{"formula": "isolated neutral F–S diatomic system", "case": "lowest electronic state found, spin-unrestricted", "xc": "scalar-relativistic r2SCAN", "number of unpaired electrons (n_α − n_β) at r = 0.1 Å": 1, "number of unpaired electrons (n_α − n_β) at r = 0.125 Å": 1, "number of unpaired electrons (n_α − n_β) at r = 0.15 Å": 1, "number of unpaired electrons (n_α − n_β) at r = 0.2 Å": 1, "number of unpaired electrons (n_α − n_β) at r = 0.25 Å": 1, "number of unpaired electrons (n_α − n_β) at r = 0.3 Å": 1}
{"formula": "isolated neutral Cs–Re diatomic system", "case": "lowest electronic state found, spin-unrestricted", "xc": "scalar-relativistic CCSD(T)", "remark": "less sure, as one determinant describes the pair poorly; unlike r2SCAN's", "number of unpaired electrons (n_α − n_β) at r = 2 Å": 2, "number of unpaired electrons (n_α − n_β) at r = 2.2 Å": 2}
{"formula": "isolated neutral Mn–Cs diatomic system", "case": "lowest electronic state found, spin-unrestricted", "xc": "scalar-relativistic r2SCAN", "number of unpaired electrons (n_α − n_β) at r = 0.3 Å": 0.00, "number of unpaired electrons (n_α − n_β) at r = 0.35 Å": 2, "number of unpaired electrons (n_α − n_β) at r = 0.4 Å": 2, "number of unpaired electrons (n_α − n_β) at r = 0.45 Å": 0.00, "number of unpaired electrons (n_α − n_β) at r = 0.5 Å": 0.00, "number of unpaired electrons (n_α − n_β) at r = 0.6 Å": 0.00}
{"formula": "an isolated pair of neutral P and Kr atoms", "case": "lowest electronic state found, spin-unrestricted", "xc": "scalar-relativistic ωB97M-V", "remark": "unlike r2SCAN's", "number of unpaired electrons (n_α − n_β) at r = 0.9 Å": 1, "number of unpaired electrons (n_α − n_β) at r = 2.4 Å": 1}
{"formula": "isolated neutral Fe–Tl diatomic system", "case": "lowest electronic state found, spin-unrestricted", "xc": "scalar-relativistic CCSD(T)", "remark": "less sure, as one determinant describes the pair poorly; unlike r2SCAN's", "number of unpaired electrons (n_α − n_β) at r = 1.6 Å": 1}
{"formula": "isolated neutral F–Sn diatomic system", "case": "lowest electronic state found, spin-unrestricted", "xc": "scalar-relativistic LDA", "remark": "unlike r2SCAN's", "number of unpaired electrons (n_α − n_β) at r = 0.4 Å": 1, "number of unpaired electrons (n_α − n_β) at r = 0.5 Å": 1, "number of unpaired electrons (n_α − n_β) at r = 1 Å": 1}
{"formula": "isolated neutral Na–Si diatomic system", "case": "lowest electronic state found, spin-unrestricted", "xc": "scalar-relativistic r2SCAN", "number of unpaired electrons (n_α − n_β) at r = 1.4 Å": 3, "number of unpaired electrons (n_α − n_β) at r = 1.5 Å": 3, "number of unpaired electrons (n_α − n_β) at r = 1.6 Å": 3, "number of unpaired electrons (n_α − n_β) at r = 1.8 Å": 3, "number of unpaired electrons (n_α − n_β) at r = 2 Å": 3, "number of unpaired electrons (n_α − n_β) at r = 2.2 Å": 3}
{"formula": "isolated neutral Al–Sb diatomic system", "case": "lowest electronic state found, spin-unrestricted", "xc": "scalar-relativistic Hartree-Fock", "remark": "unlike r2SCAN's", "number of unpaired electrons (n_α − n_β) at r = 2 Å": 2}